When a Zn atom (bonded to 4 O; 3.89 Å from the defect) at interstitial H (charge +1; as a hydroxyl; nearest metals Zn at 2.4 Å, Ga at 2.5 Å, Ga at 2.6 Å, In at 2.8 Å and In at 3.0 Å) in a-InGaZnO₄ at a low density of 4.75 g/cm³ is calculated with HSE06 on r2SCAN geometries (remark: such values missed their lab check; a learned potential made the glass; includes a lasting rearrangement of the glass), the ⁶⁷Zn quadrupole coupling constant (C_Q) is -27.6 MHz. When Si–C bond cleavage in the SiC or SiCO cluster model Si(OH)₃-C(SiH₃)₃ by HF₂⁻ in aqueous solution (associative attack at 1 molar etchant, with 3 more water molecules included explicitly) is calculated with ωB97M-V/C-PCM//B3LYP-D4 (remark: this method missed its lab check), the complexation free energy at 25 °C (reactant complex minus separated reactants) is 2.0 kJ mol⁻¹, the free energy of the Si–F bond-forming transition state TS1 relative to the isolated reactants at 25 °C is 57.3 kJ mol⁻¹, the Gibbs free energy at 25 °C of adduct intermediate Int1 referenced to the infinitely separated reactants is 31.0 kJ mol⁻¹, the Gibbs energy of the second transition state relative to the separated reactants (Si-C breaks, 25 °C) is 83.6 kJ/mol, the second-intermediate free energy referenced to the free reactants (bond broken, entering group bonded to the centre, 25 °C) is 59.0 kJ mol⁻¹ and the relative free energy of the product complex (PC) at 25 °C, with the sum of the isolated reactants set to zero is -73.2 kJ mol⁻¹. When the CCHCHCCHCHCHCO adsorbate on Rh(211) is calculated with rev-vdW-DF2 (remark: this method missed its lab check), the energy of formation from CH₄(g), H₂O(g) and H₂(g) is 7.53 eV. We ran r2SCAN on r2SCAN+rVV10 geometries on a vacuum-separated ZrO₂ (001) slab containing 6 cation planes and constructed from the non-centrosymmetric orthorhombic structure (space group Pca2_1) (biaxially strained by +1.5%, bare surfaces, polar axis [001], surface polarity assigned as cut) (remark: not checked against measurements) and found that its total energy of the uncleaved crystal at matching strain relative to that of undeformed monoclinic bulk (space group P21/c) is 63.7 meV per cation. We ran B3LYP-D4/C-PCM on the first transition state in the aqueous cleavage of the Si-N bond of Si(NH2)2F-NHSiH3 (a cluster model of silicon nitride) by acid hydrolysis with H3O⁺ (6 further explicit waters, etchant at 1 mol/L, associative path; at this point: Si-O forms) and found that its Si-N bond distance (bond to the leaving group) is 1.690 Å, its magnitude of the imaginary vibrational frequency is 93 cm-1, its forming Si–O bond distance is 2.466 Å and its angle between the forming bond and the leaving-group bond is 81 degrees. When the gas-phase dissociation BH(OiPr)⁺ → B(OiPr)⁺ + H is calculated with ωB97M-V//ωB97X-D3(BJ) (remark: not checked against measurements), the D(0 K) is 5.01 eV. When NiAl(110) (Al/Ni-terminated) with an acac adlayer (1.64 nm² cell, acac: acetylacetonate) is calculated with rev-vdW-DF2, the work function Φ at 4.3 nm⁻² is 3.18 eV and the mean net charge per adsorbate from Bader analysis, coverage 4.3 per nm² is -1.01 e. When the CH₃OH + Cl → CH₃O + HCl reaction with all species adsorbed on Ir(111) is calculated with rev-vdW-DF2 (remark: not checked against measurements), the ΔE of reaction with adsorbates at infinite separation is 1.33 eV.